Calculated properties

Within r2SCAN on HSE06 geometries, an yttrium dopant on a germanium site complexed with a fluorine dopant on an oxygen site in quartz-type GeO$_{2}$ (charge state -1, total spin 1/2, approximate point group C1) (remark: this charge is never the stable one) is found to have a net spin on all the F atoms of 0.13 electrons, a net spin on all the Ge atoms of 0.47 electrons, a net spin on all the O atoms of 0.36 electrons and a net spin on all the Y atoms of 0.04 electrons.
Within DFT-HSE06, an yttrium dopant on a zirconium site complexed with a fluorine dopant on an oxygen site in monoclinic ZrO$_{2}$ (P2$_{1}$/c) (S = 1/2 center of charge +1 and roughly C1 symmetry, on the O site coordinated by 3 Zr at 2.09 Å on average) is found to have a net spin on all the F atoms of 0.00 electrons, a net spin on all the O atoms of 1.04 electrons, a net spin on all the Y atoms of 0.00 electrons and a net spin on all the Zr atoms of -0.04 electrons.